First-principles data

We ran HSE on Li2MgCl2Br2 (space group No. 65) and found that its mean electron mass is 0.34 electron masses.

When Mg4CdO5 (space group C2/m) is calculated with GGA-PBEsol, the mean electron mass is 0.30 electron masses.

We ran r2SCAN+D3(BJ) on Cd2Sn3O8 (space group No. 12) and found that its mean electron mass is 0.24 electron masses.

We ran GGA-PBEsol on YPdP (space group No. 216) (remark: doubtful) and found that its mean electron mass is 0.40 electron masses.

We ran GGA-PBEsol on Cu2HfSTe2 (space group No. 12) (remark: doubtful: the gap is so narrow that the bands may be inverted) and found that its mean electron mass is 1.15 electron masses.

When Ba2SrRe2O8 (space group No. 166) is calculated with r²SCAN (remark: not the ground state), the mean electron mass is 1.39 electron masses.

We ran AK13 on Cs4Au2SbAs (space group Amm2) and found that its mean electron mass is 0.61 electron masses.

When MgAl2Se4 (space group No. 111) is calculated with r²SCAN, the mean electron mass is 0.23 electron masses.

We ran r²SCAN on CdSnTeO6 (space group No. 149) and found that its mean electron mass is 0.27 electron masses.

We ran r2SCAN+D3(BJ) on Sn3SSe5 (space group No. 146) and found that its mean electron mass is 0.34 electron masses.

When Li5Br4F (space group No. 166) is calculated with AM05, the mean electron mass is 0.59 electron masses.

We ran DFT-LDA on Al6As5Sb (space group No. 21) and found that its mean electron mass is 0.18 electron masses.

When KLi2F3 (space group No. 71) is calculated with DFT-LDA, the mean electron mass is 0.65 electron masses.

When Ca2RuH6 (space group No. 225) is calculated with WC, the mean electron mass is 0.67 electron masses.

When KTaP2 (space group No. 122) is calculated with r²SCAN, the mean electron mass is 0.72 electron masses.

We ran GGA-PBEsol on KMgTeI (space group No. 156) and found that its mean electron mass is 0.21 electron masses.